We ran HSE06 at r2SCAN's lattice on C on Si's site next to Ga on Si's site in 4H-SiC in P63mc (4H polytype, charge 0, Cs symmetry, local vibrational mode: the 2nd highest of 3, in a phonon gap) (remark: its lab check passed, but had no case like this) and found that its harmonic vibrational wavenumber is 715 1/cm.

We ran HSE06 on r2SCAN geometries on an O atom (bonded to 2 In and 2 Zn; 3.45 Å from the defect) at an O vacancy holding one H (charge +1; as H on metal; the missing O was bonded to 4 Zn; nearest metals Zn at 1.9 Å, Zn at 1.9 Å, Zn at 2.1 Å, Zn at 2.6 Å and Zn at 3.2 Å) in a-In-Zn-O (cation ratio In:Zn = 1:5) (remark: such values missed their lab check; a learned potential made the glass) and found that its ¹⁷O QCC (C_Q) is 2.39 MHz.

We ran DFT-r2SCAN on Al-site Mo (Mo_Al) in cubic ordered Ga₀.₇₅Al₀.₂₅P in P4̄3m (ordered phase of the alloy) and found that its closest molybdenum–phosphorus distance, charge state +1 is 2.38 Å, its off-center displacement of Mo (charge state +1) is 0.01 Å, its closest molybdenum–phosphorus distance, charge state 0 is 2.36 Å, its off-center displacement of Mo (charge state 0) is 0.01 Å, its closest molybdenum–phosphorus distance, charge state -1 is 2.34 Å and its off-center displacement of Mo (charge state -1) is 0.00 Å.

We ran PBEsol ΔSCF on HSE06 geometries on an N atom (bonded to 4 Si at 1.69 to 1.85 Å; 4.3 Å from the defect's centre; 3.4 Å into the amorphous Si3N4 from the interface at the N face (000-1) of Al0.25Ga0.75N) at an N vacancy (charge +3; 0.8 Å into the Al0.25Ga0.75N from the interface at the N face (000-1) of Al0.25Ga0.75N) in a stack of Si₃N₄ on polar-face Al₀.₂₅Ga₀.₇₅N (remark: atoms' shifts narrowly missed their lab check; one small model of the interface) and found that its XPS binding-energy shift of N 1s from the same atom's defect-free value is 1.87 eV, its N 1s chemical shift due to initial-state effects, relative to the same atom in the defect-free system is 1.96 eV and its N 1s ΔBE, final-state part (with defect minus without, same atom) is -0.09 eV.

We ran HSE06-D3(BJ)//r2SCAN+rVV10 on the reaction Si-H* + SiMe3(NHSiMe3) → Si-NHSiMe3* + SiHMe3 (ligand's swap with surface hydrogen) on H-terminated Si(100)-(2×1) with one H per dimer atom (periodic cell with a 1.18 nm² cross section) (remark: not checked against measurements) and found that its activation energy E_a measured from the adsorbed state is 1.87 eV, its TS energy relative to isolated reactants is 1.22 eV, its backward activation energy from the adsorbed product complex is 1.86 eV and its overall activation energy (maximum energy increase from any state to any later state, including desorption) is 1.87 eV.

When Ge-site vanadium in rutile germanium(IV) oxide is calculated with DD-RSH-CAM (remark: this method missed its lab check on levels), the zero-phonon line for hole capture in charge state -1 is 3.03 eV, the Franck–Condon shift for hole capture at charge -1 is 1.02 eV, the mean phonon energy of the q → q + 1 hole-capture transition with q = -1 is 91 meV, the HR factor S, lower limit (h⁺ capture, charge state -1) is 11.1, the classical hole capture barrier from the configuration coordinate diagram (initial charge -1) is 1.00 eV and the peak emission energy E_em for hole capture at charge -1 (if radiative) is 2.02 eV.

When Mg-site Tc (Tc_Mg) in rock-salt magnesium monoxide (charge +3, spin 1, about D4h symmetry, nucleus: O with 1 Tc at 2.01 Å and 5 Mg at 2.16 to 2.28 Å, 2.01 Å from the atom with the most spin, mean of 2 alike) is calculated with DFT-HSE06, the local p-channel spin population (PAW-sphere projection) is 0.071 electrons.

We ran r2SCAN ΔSCF on r2SCAN+rVV10 geometries on an F atom (bonded to Cl; accepting an H bond from O) of intact adsorbed ClF3 on hydroxylated m-ZrO₂(1̄11) at a bridging OH coverage of 4.5 nm⁻² (adsorption density 0.75 nm⁻²) (remark: not checked against measurements; at best metastable, as a reacted form is lower; less sure, as electrons probably drifted into a level that the hole pulls down) and found that its F 1s CLS (ref. F bonded to Cl in ClF₃ gas, heavy-neighbour distance 1.71 Å) is -2.47 eV and its final-state (screening) part of the F 1s shift (relative to F bonded to Cl in gaseous ClF3, 1.71 Å from its heavy neighbour) is -2.36 eV.